DFT results

* NpPb$_2$Rb$_3$S$_6$ (C2/m): r2SCAN+rVV10 n-type DOS effective mass 9.6 m_e, effective density of states in the conduction band at room temperature 7.5e+20 cm⁻³, separation between the lowest conduction band and the next one of the same spin 0.00 eV, hole effective mass 2.4 m_e, hole density-of-states effective mass 3.1 m_e, effective DOS N$_v$ (T = 300 K) 1.4e+20 cm⁻³